Simulation summary

With r2SCAN molecular dynamics, we obtain for one impact of a neutral 15 eV Ar atom on clean GaN(10-10) surface (incident along the normal, aimed at a point 0.1 Å from the middle of the widest gap between the top atoms, on a line that passes 1.64 Å from N at the top and 1.73 Å from Ga 0.3 Å below the top, slab at 0 K) (remark: not checked against measurements; one trajectory, not a mean) a kinetic energy of the reflected Ar of 4.20 eV, a share of its energy that the reflected Ar keeps of 28.0 %, an exit angle of the reflected Ar (from the normal) of 5 degrees and a scattering angle of the reflected Ar (from its incident direction) of 175 degrees.

With r2SCAN molecular dynamics, we obtain for one impact of a neutral 50 eV Ar atom on α-quartz SiO2(0001) with 9.7 geminal silanols per nm², after 6.3 exchanges per nm² of OH for Cl (incident along the normal, aimed at a point 0.1 Å from the highest Si atom, on a line that passes 1.97 Å from Cl 2.7 Å above the top and 1.32 Å from H 1.7 Å above the top, slab at 0 K) (remark: not checked against measurements; the total energy wasn't well conserved; one trajectory, not a mean) a kinetic energy of the reflected Ar of 0.38 eV, a share of its energy that the reflected Ar keeps of 0.8 %, a kinetic energy of the HCl (loose before the impact) ejected from the front of 2.01 eV and a rotational and vibrational kinetic energy of the HCl (loose before the impact) ejected from the front (as it comes clear) of 0.09 eV.